BaGeAs2 (I-42d) / PBEsol+D3(BJ) / average volume per atom: 26.8 A^3/atom
BiSbTe3, 2D sheet / SCAN / ionization energy: 5.31 eV
Ru3PtPd2Si3 (Pm), Ag substituting for Pt, 1 in 4 / DFT-r2SCAN / ΔE_sub: 1.83 eV
Cs2AgAuBr3Cl3 (Fmm2) / MACE-MPA-0 (machine-learned potential) / E_form: -1.14 eV/atom
VCrFe2 (F-43m) / DFT-PBEsol / N(E) within ~0.2 eV of E_F: 1.170 states/eV per atom / degree of spin polarisation around E_F: 43.52 % / largest local spin magnetic moment μ_spin: 1.831 μB
Pt3Ga (I4/mcm), (101) surface, 11.2 Å film / DFT (LDA) (remark: doubtful: it includes the strain energy of another functional's geometry) / surface formation energy: 1.93 J/m²
Ca3AsP2 (P-62m), neutral N interstitial, 36-atom cell, from the pure elements / r2SCAN+rVV10 / energy of formation: 0.25 eV
Ag3Br2Cl2 (P-1), I substitutional on Br (IBr), 1 of 10 replaced / r2SCAN+SOC / N(E) within ~0.4 eV of E_F: 0.408 states/eV per atom
MgZnGa2Al2O8 (Imm2) / DFT-PBEsol / Hill shear modulus: 90.40 GPa / Young's modulus (Voigt–Reuss–Hill average): 234.0 GPa / largest normal-mode wavenumber at the simulation cell's Brillouin-zone center: 712.7 cm-1 / ΔE_mix vs. Imma MgGaAlO4 and Imma ZnGaAlO4: -1.786 meV atom⁻¹ / Poisson's ratio from the Hill-averaged bulk and shear moduli: 0.294 / isotropic aggregate V_P: 7.957 km/s
NbNi2Sn (Fm-3m), (110) surface, 13.0 Å film / DFT-PBEsol / electron work function: 4.59 eV
TiWO5 (Pmm2) / DFT-r2SCAN / E_form: -2.61 eV/atom
ZnCu2Ag12 (Immm) / DFT-r2SCAN / ρ_calc: 10.08 g cm⁻³ / average nearest-neighbor distance: 2.792 angstrom / average distance between Cu and its 12 nearest neighbours: 2.812 angstrom / average distance between Zn and its 12 nearest neighbours: 2.831 angstrom
CoRh3Te4Br4 (R3m) / DFT-HSE06 (remark: doubtful: it includes the strain energy of another functional's geometry) / E_form: -0.62 eV/atom
Y3NiSn5 (P-62m) / MACE-MPA-0 (machine-learned potential) (remark: doubtful: the cell is unstable against strain in DFT) / incompressibility: 63 GPa
In2GeSTe2 (I4mm), (110) surface, 8.9 Å film / r2SCAN+SOC (remark: doubtful: it includes the strain energy of another functional's geometry) / surface formation energy: 0.15 J/m²
Ba2YB2O6Cl (P21/m), La substitutional on Y (LaY), 1 of 4 replaced / DFT-HSE06 / calculated maximum bandgap in the neighbourhood of the Fermi energy: 5.745 eV / calculated E_gap (HOMO-LUMO): 5.745 eV
Mo6CdS8 (R-3), O substituting for S (next to 1 Cd and 3 Mo), 1 in 16 / r2SCAN+D3(BJ) / ΔE_sub: -0.77 eV
Ca2MgHg3O6 (C2/m) / DFT-HSE06 / isotropic aggregate V_P: 4.013 km/s / shear sound speed (polycrystalline): 1.838 km/s / Debye temperature derived from elastic moduli: 244.7 K
(1 0 0) CaGa2SiN4 surface (I-42m), 9.8 Å thick film / DFT-PBEsol / ionization energy: 5.37 eV
B2NP (P-4m2) / BEEF-vdW / direction-averaged hole mass m_h (harmonic mean): 0.332 m_0 / Hill shear modulus: 208.2 GPa / Young's modulus (Voigt–Reuss–Hill average): 476.5 GPa / C11: 504.1 GPa / C12: 47.39 GPa
Ga4Al6P2Sb3As5 (C2) / DFT-r2SCAN (remark: doubtful) / electron effective mass m*: 0.15 m_0
Ta4NiAl (P4/mcc), Ga substitutional on Al (GaAl), 1 of 4 replaced / DFT-PBEsol / N(E) within ~0.4 eV of E_F: 0.746 states/eV per atom
Fe6PtPdNi4 (P4mm) / mBEEF (remark: doubtful: it includes the strain energy of another functional's geometry) / E_form: -0.17 eV/atom
Y6Au5Sn (Cmmm), (010) surface, 22.8 Å film / r2SCAN+D3(BJ) / surface formation energy: 1.27 J/m²